First-principles data

Task: estimate the r2SCAN+D3(BJ) result for C8H8Br4 (P21/c).
Answer: frequency of the lowest Γ-point optical mode (negative values denote imaginary frequencies) 29.84 cm^-1

Task: estimate the r2SCAN meta-GGA result for ordered CuCo$_4$In$_{2.5}$Ga$_{0.5}$ (I4/mmm).
Answer: volume 14 Å3/atom

Task: estimate the DFT (PBEsol) result for ZnMnSrP (P4/nmm).
Answer: heat of formation -0.6 eV atom⁻¹

Q: What does DFT (PBEsol) give for Ru$_4$Ti$_3$Mg (R-3m) (-1% equibiaxial strain in (0001))?
A: The volume is 14 Å3/atom.

Q: What does rVV10 give for oxygen (O) (P4$_1$2$_1$2) (remark: doubtful)?
A: The a-axis length is 3.961 Å, the cell length c is 8.987 Å, the mean nearest-neighbor separation is 1.228 Å, the shortest bond length from O to its first coordination sphere is 1.228 Å and the longest O bond length in the first coordination shell is 1.228 Å.

Q: What does PET-OMAD-S (machine-learned potential) give for ZnAuY (Pnma)?
A: The Debye temperature from elastic constants is 195.6 K.

Q: What does PET-OMat-S (machine-learned potential) give for CaWF6 (Fm-3m)?
A: The G$_{Hill}$ is 21.20 GPa, the VRH Young's modulus is 56.62 GPa, the c$_{11}$ is 144.5 GPa, the c$_{12}$ is 13.58 GPa, the c$_{44}$ is 7.55 GPa and the Poisson's ratio (Voigt–Reuss–Hill average) is 0.335.

Q: What does MACE-MPA-0 (machine-learned potential) give for GaAlAg$_2$GeO$_6$ (C2)?
A: The heat of formation is -1.7 eV atom⁻¹.

Task: estimate the DFT (PBEsol) result for ZnCd$_2$Mg$_3$Se$_6$ (P-4m2).
Answer: electron band mass 0.13 m_e

Q: What does r2SCAN-L give for VMo2TaSe8 (P3m1) (on the lattice of VMo2TaS8)?
A: The density of states within about 0.4 eV of the Fermi energy is 0.284 states/eV per atom, the spin polarization near the Fermi level is -11.57 % and the largest local magnetic moment (spin contribution) is 0.908 Bohr magnetons.

Q: What does r2SCAN meta-GGA give for InAgMg$_5$ (P4/mmm)?
A: The incompressibility is 48 GPa.

Task: estimate the HISS result for ordered Mg$_{0.5}$Cd$_{0.25}$Zn$_{0.25}$O (P3m1).
Answer: calculated VBM–CBM gap 3.0 eV

Q: What does DFT (PBEsol) give for Sc$_2$ZnGeN$_4$ (I-42m)?
A: The incompressibility is 155 GPa.

Task: estimate the DFT (PBEsol) result for Ir$_2$MoTiY (I-4m2).
Answer: c$_{33}$ 262.1 GPa, c$_{44}$ 54.09 GPa, Poisson's ratio (Voigt–Reuss–Hill average) 0.360, polycrystalline longitudinal sound velocity 4.850 km/s, isotropic aggregate V$_S$ 2.271 km/s and Debye temperature from elastic constants 286.1 K

Task: estimate the PBEsol+D3 result for C$_{12}$H$_{18}$Cd$_2$Cl$_4$N$_6$Te$_2$ (P-1).
Answer: harmonic average of the effective mass of holes over crystal directions 1.569 m_e

Task: estimate the DFT (PBEsol) result for ordered Ta$_{0.8}$Nb$_{0.2}$W (P4/mmm).
Answer: density of states within about 0.2 eV of the Fermi energy 0.678 states/eV per atom, G$_{Hill}$ 80.89 GPa, VRH Young's modulus 220.0 GPa, c$_{11}$ 385.0 GPa, c$_{12}$ 195.8 GPa and c$_{13}$ 201.2 GPa

Task: estimate the r2SCAN+rVV10 result for MoSn2SSe5 (P3m1).
Answer: density 5.864 g/cm³, mean nearest-neighbor separation 2.626 Å, a-axis length 3.678 Å, cell length c 18.38 Å and average of the 6 shortest interatomic distances from the Mo site 2.552 Å

Task: estimate the vdW-DF2 result for AgGdMg$_2$ (I4/mmm) (1.5 GPa).
Answer: density of states within about 0.4 eV of the Fermi energy 1.671 states/eV per atom and largest local magnetic moment (spin contribution) 6.847 Bohr magnetons

Q: What does HSE06 hybrid DFT give for ordered PdSe$_{0.5}$S$_{1.5}$ (P2$_1$) (remark: doubtful: it includes the strain energy of another functional's geometry)?
A: The heat of formation is -0.4 eV atom⁻¹.

Task: estimate the RS-DDH result for V$_2$TiSrO$_8$ (C2/m).
Answer: calculated VBM–CBM gap 4.3 eV

Task: estimate the rev-vdW-DF2 result for Si$_3$Te$_4$ (R-3m).
Answer: heat of formation 0.1 eV atom⁻¹

Task: estimate the DFT (PBEsol) result for Re$_5$Sc (C2/m).
Answer: volume 15 Å3/atom

Q: What does SCAN+rVV10 give for AsS$_2$ (P-3m1)?
A: The density of states within about 0.2 eV of the Fermi energy is 0.454 states/eV per atom and the ⟨v$_F$⟩ is 4.886 10⁵ m/s.

Task: estimate the r2SCAN meta-GGA result for Pt$_6$Sc$_2$B (Fm-3m) (remark: doubtful).
Answer: density of states within about 0.2 eV of the Fermi energy 0.672 states/eV per atom